Q: What does r2SCAN+D3(BJ) give for ZnSc2O4 [Fd-3m]?
A: The average volume per atom is 12 Å^3/atom.

Q: What does PBEsol give for Cu(110) surface (7.5 Å thick)?
A: The average nearest-neighbor distance ⟨dNN⟩ is 2.453 Å, the vertical distance between the film's topmost and bottommost nuclei is 6.125 Å and the separation of the closest pair of atoms is 2.451 Å.

Q: What does PBEsol give for Si_{Sn} in ilmenite MgSnO₃ (1 of 8 replaced)?
A: The substitution energy is -2.6 eV.

Q: What does WC give for HfIr3CoRh2As4 [Pm]?
A: The density of states within about 0.4 eV of the Fermi energy is 0.569 states/eV per atom.

Q: What does PBE+D3(BJ) give for ordered Cd₀.₅Zn₀.₅S₀.₅Se₀.₅(112̄0) surface [R3m, #160] (10.0 Å thick)?
A: The ionization potential is 5.7 eV.

Task: estimate the HSE06 result for HfTeF2 [P4/mmm].
Answer: calculated energy gap 0.6 eV

Q: What does PBEsol give for Ti_{Nb} in ordered Ta₀.₅Nb₀.₅C [P4/mmm, #123] (1 of 8 replaced)?
A: The density of states within about 0.4 eV of the Fermi energy is 0.339 states/eV per atom.

Q: What does PET-OMAD-S (machine-learned potential) give for Teᵢ[0] in PtTe [R3̄m, #166] (28-atom supercell at +1% equibiaxial strain parallel to (0001), Te-rich growth conditions)?
A: The formation energy E_f is 0.9 eV.

Q: What does LDA give for tetragonal perovskite SrSnO₃ (remark: doubtful)?
A: The hole effective mass mh* harmonically averaged over directions is 2.337 m_e.

Q: What does r2SCAN give for LaTiAl₄ [P6/mmm, #191]?
A: The density of states within about 0.2 eV of the Fermi energy is 0.574 states/eV per atom.

Task: estimate the MACE-MPA-0 (machine-learned potential) result for ordered ZnTe₀.₂₅Se₀.₂₅S₀.₅ [P4̄2m, #111].
Answer: formation energy from the elements -0.7 eV atom⁻¹

Task: estimate the PBEsol result for the (11-20) surface of Cd2Zn3S3Se2 [R3m] (7.9 Å film).
Answer: calculated energy gap 2.1 eV

Task: estimate the PBE result for LaIn3 [R-3m].
Answer: average volume per atom 28 Å^3/atom

Q: What does r2SCAN give for the (001) surface of TaSi2 [I4/mmm] (12.2 Å film) (remark: doubtful: it includes the strain energy of another functional's geometry)?
A: The surface energy γ is 2.0 J/m^2.

Task: estimate the revPBE result for ordered Na₀.₅Li₀.₅Se₀.₂₅S₀.₇₅ [P3m1, #156].
Answer: average volume per atom 22 Å^3/atom

Q: What does PET-OMat-S (machine-learned potential) give for SnSi₅C₆ [P3m1, #156]?
A: The C44 is 135.4 GPa.

Task: estimate the PBEsol result for V_{Si}[0] in beta-Si₃N₄ (supercell of 28 atoms) (remark: doubtful: the moment doesn't fit the electron count, so bands are partly filled on this k-mesh).
Answer: total spin moment ms of the cell 3.83 μB and maximum spin magnetic moment on a single atom 0.618 μB

Q: What does LDA give for TiSe(001) surface [Pnma, #62] (15.7 Å thick) (remark: doubtful: it includes the strain energy of another functional's geometry)?
A: The surface energy γ is 1.5 J/m^2.

Task: estimate the PBEsol result for the (110) surface of In [Im-3m] (7.9 Å film).
Answer: surface energy γ 0.4 J/m^2
When In (I4/mmm) is measured, the mean surface energy is 0.674 J/m² (high temperature, near melting point).

Q: What does r2SCAN give for a neutral O vacancy (4-fold site) in ScBiO2S [P-6m2] (30-atom cell)?
A: The average outward displacement of the defect's nearest neighbors is -0.052 Å and the maximum displacement of a host atom from its unrelaxed position is 0.117 Å.

Task: estimate the optB88-vdW result for CaF2-type NiSi₂ (remark: doubtful: it includes the strain energy of another functional's geometry).
Answer: formation energy from the elements -0.2 eV atom⁻¹
In the lab, it shows a formation enthalpy of -87 kJ/mol, or -0.3 eV/atom.

Task: estimate the PBEsol result for PtSeTe(112̄0) surface [P3m1, #156] (9.8 Å thick) (remark: doubtful: it includes the strain energy of another functional's geometry).
Answer: surface energy γ 0.9 J/m^2

Task: estimate the PBEsol result for Te_{I} in BaScO₂I [C2/c, #15] (1 of 6 replaced).
Answer: substitution energy 2.4 eV

Task: estimate the rev-vdW-DF2 result for Al substituting for Si in Hf2CSi [Pmn21] (1 in 8).
Answer: density of states within about 0.4 eV of the Fermi energy 0.426 states/eV per atom